First-principles data

IrCu₂ in P3̄m1, biaxially strained by -1.5% in the (0001) plane by SCAN → density of states within about 0.2 eV of the Fermi level 0.618 states/eV per atom
TiVO₄ in Cmmm, biaxially strained by +1.2% in the (100) plane by DFT-LDA → density of states within about 0.2 eV of the Fermi level 0.496 states/eV per atom, spin polarisation near the Fermi level 97.23 %, largest spin moment on one atom 1.010 μB